Computed values

Crystal & System & Theory & Remark & Adsorption energy E$_{ads}$ (negative = bound) [eV] & E$_{f}$ (vs. Rh(s), CH$_{4}$(g), H$_{2}$O(g), H$_{2}$(g)) [eV] \\
\hline
Rh(acac)3 adsorbed on Rh(211) & acac: acetylacetonate & optB88-vdW//rev-vdW-DF2 & the same calculation in rev-vdW-DF2 missed its lab check & -2.98 & 13.15 \\